Computed values

Mg₁₃Mn (C2/m) | PBEsol (remark: not the ground state) | DOS near EF (about ±0.4 eV) 0.493 states/eV per atom | spin polarization P close to the Fermi level -22.45 % | largest single-site spin moment (m_max) 3.155 μB
GeLaSeY (R3m), neutral germanium on the selenium site, 28-atom supercell | MGGAC | DOS near EF (about ±0.4 eV) 0.447 states/eV per atom
Al₂O₉Sr₃Zr (P-3m1) | HSE06 | DOS near EF (about ±0.4 eV) 0.392 states/eV per atom
Ir₄Sn₇Zn (Fd-3m), far configuration | PBEsol (remark: doubtful) | DOS near EF (about ±0.4 eV) 0.529 states/eV per atom | pairwise interaction energy ΔE_int (positive = repulsive) 0.052 eV
AsIn₃N₂ (Cm), neutral indium-site vacancy (site 6 of 6), 36-atom supercell | MS0 | DOS near EF (about ±0.4 eV) 0.107 states/eV per atom
AlMn₂Ti (P4/mmm), rhenium on the manganese site, 1 of 16 replaced | SOGGA | DOS near EF (about ±0.4 eV) 0.718 states/eV per atom | spin polarization P close to the Fermi level -49.77 % | total spin magnetic moment of the cell 22.7 μB | largest single-site spin moment (m_max) 1.869 μB
In₂Te (P-3m1) | HSE06 (remark: doubtful) | DOS near EF (about ±0.4 eV) 0.238 states/eV per atom
1T-S₂Ta (P-3m1) | optB88-vdW | DOS near EF (about ±0.4 eV) 0.478 states/eV per atom
NiB (C2/c), Al substituting for B, 1 in 16 | r2SCAN | DOS near EF (about ±0.4 eV) 0.435 states/eV per atom
CoPTa₄ (I422), arsenic on the phosphorus site, 1 of 4 replaced | HISS | DOS near EF (about ±0.4 eV) 0.292 states/eV per atom
Fe₃Mn₂Ni₂Pt (Pm), neutral nickel on the manganese site (next to 6 Fe, 3 Mn, 1 Ni and 2 Pt), 32-atom supercell | r2SCAN | DOS near EF (about ±0.4 eV) 0.625 states/eV per atom | spin polarization P close to the Fermi level -48.76 % | total spin magnetic moment of the cell 69.24 μB | largest single-site spin moment (m_max) 3.748 μB
Ba₅Ga₂In (Fmmm), tin on the gallium site, 1 of 8 replaced | r²SCAN-L | DOS near EF (about ±0.4 eV) 1.095 states/eV per atom
ordered Zr₀.₅Ti₀.₅NbN₂ (P3m1), oxygen on the nitrogen site (next to 3 Nb and 3 Ti), 1 of 16 replaced | r2SCAN | DOS near EF (about ±0.4 eV) 0.284 states/eV per atom
Cu₃SiY₂ (Fmmm), neutral copper-site vacancy (site 1 of 2), 36-atom supercell | PBEsol | DOS near EF (about ±0.4 eV) 0.609 states/eV per atom
RhSiTa (Pnma), niobium on the tantalum site, 1 of 8 replaced | r²SCAN+SOC (remark: doubtful: the average over energy may be far from the value at the Fermi level itself, and can even change the other way) | DOS near EF (about ±0.4 eV) 0.311 states/eV per atom
ordered Zr₃In₀.₅Al₀.₅ (Pm-3), molybdenum on the zirconium site, 1 of 24 replaced | r2SCAN | DOS near EF (about ±0.4 eV) 1.074 states/eV per atom